Computed values

r²SCAN+D3(BJ)+SOC run on TiAu₂Sn intermetallic (space group P4/mmm), neutral missing Au atom, 32-atom supercell, elemental reference states finished: defect formation energy = 0.88 eV
r2SCAN run on silver chromium oxide Ag₂CrO₂ (space group P3̄m1), neutral missing Cr atom, 35-atom supercell, elemental reference states (remark: doubtful) finished: defect formation energy = 5.86 eV
r²SCAN+D3(BJ) run on V2Cl3Br3 (space group P-62m), Mn substituting for V, 1 in 6 finished: density of states within about 0.4 eV of the Fermi level = 0.513 states/eV per atom, spin polarisation near the Fermi level = 99.96 %, net spin moment of the cell = 14 μB, largest spin moment on one atom = 4.213 μB
r2SCAN run on YZr₅In₆ intermetallic (space group Immm), (001) facet, slab thickness = 20.0 Å finished: mean distance to the nearest neighbour = 3.109 Å, distance between the film's outermost nuclei = 18.24 Å, shortest distance between two atoms = 3.033 Å
r2SCAN run on cesium manganese bromide (space group P6₃/mmc) (remark: not the ground state) finished: lattice constant a = 7.686 Å, lattice constant c = 6.521 Å [lab value: a = 7.609 Å (CsNiCl3 type)]
mBEEF run on cesium yttrium bromide CsY₂Br₇ (space group Cmmm) finished: volume = 37.2 Å³ per atom
r2SCAN run on Ti2WMoC4 (space group R3m), (11-20) surface, 7.6 Å film finished: surface energy = 2.99 J/m²
LDA run on calcium magnesium germanide CaMgGe (space group P4/nmm), As on the Ge site, substitution level 1/8 (remark: doubtful: it includes the strain energy of another functional's geometry) finished: substitution energy = -0.60 eV